| Compound | Space group | Case | Theory | Remark | Result | expt. |
|---|---|---|---|---|---|---|
| B19 NbPt | - | - | GGA-PBEsol | - | electronic DOS in a window of about ±0.2 eV centered on the Fermi energy 0.835 states/eV per atom; mean carrier speed at the Fermi energy 4.137 10⁵ m/s; Drude plasma energy ħω_p averaged over directions 5.751 eV; directionally averaged resistivity–mean free path product 8.610 10⁻¹⁶ Ω m² | - |
| AlNbO₄ (aluminum niobium oxide) | F4̄3m, No. 216 | - | WC | - | calculated bandgap 4.95 eV | - |
| Y-Pd-Au compound YPd₃Au₂ | Cmmm, No. 65 | - | r2SCAN+SOC | - | average volume per atom 18.6 Å^3/atom | - |
| YRhC₂ (yttrium rhodium carbide) | Amm2, No. 38 | -1% axial strain in the [010] direction | r²SCAN | - | maximum first-shell bond length around rhodium 2.131 Å; mean transverse normal strain 0.406 % | - |
| Sc-Mn-Rh compound ScMnRh₂ | P4/mmm, No. 123 | - | r²SCAN | - | unit-cell edge length a 4.386 Å; c lattice constant 3.155 Å; ρ 8.365 g/cm^3; mean nearest-neighbour distance 2.701 Å; average distance between Rh and its 8 nearest neighbours 2.701 Å | - |
| Ti₂MnB₆ (titanium manganese boride) | R3̄m, No. 166 | - | r²SCAN | - | ΔEf -0.78 eV per atom | - |
| 1T-SiTe2 | P-3m1 | +2.4% biaxial strain in the (0001) plane, other dimensions held | rVV10 | without LO-TO splitting | ω_max(Γ) 269 cm-1 | - |
| La₂Y₂PSbBi₂ | P2/m, No. 10 | (100) plane strained biaxially by +2.4%, remaining dimensions unchanged | PET-MAD-S 1.6 (machine-learned potential) | - | softest optical mode frequency at q = 0 (negative if unstable) 46.16 cm-1 | - |
| CaZnGe (calcium zinc germanide) | F4̄3m, No. 216 | - | r²SCAN | - | ΔEf -0.42 eV per atom | - |
| Mo-Cu compound MoCu₂ | I4/mmm, No. 139 | - | HSE | - | calculated bandgap 0.00 eV | - |
| Co₂PtNiSi₂ (cobalt platinum nickel silicide) | P4̄m2, No. 115 | - | r²SCAN | - | average volume per atom 12.8 Å^3/atom | - |
| Eu-Pd compound Eu₂Pd₃ | Immm, No. 71 | - | MACE-MPA-0 (machine-learned potential) | - | bulk modulus K 65 GPa | - |
| Sn₃Se₃S₂Te | P1, No. 1 | - | r²SCAN | - | calculated minimum direct band gap 0.959 eV | - |
| B3GaSb4 | P3m1 | - | LDA | - | average volume per atom 19.8 Å^3/atom | - |
| H4NF | P-43m | - | GGA-PBEsol | - | orientationally averaged electronic relative permittivity εr,∞ 2.540; n_avg (long-wavelength limit, mean over directions) 1.594; birefringence Δn (ne − no) 0.000 | H4NF (solid, P63mc): refractive index 1.315 (at 589 nm, hexagonal) |
| TiV₃C₄ (titanium vanadium carbide) | Pm3̄m, No. 221 | - | r2SCAN-L | - | electronic DOS in a window of about ±0.4 eV centered on the Fermi energy 0.520 states/eV per atom; energy of mixing ΔE_mix (reference states: TiC and VC, both in space group Fm3̄m) 11.07 meV atom⁻¹ | - |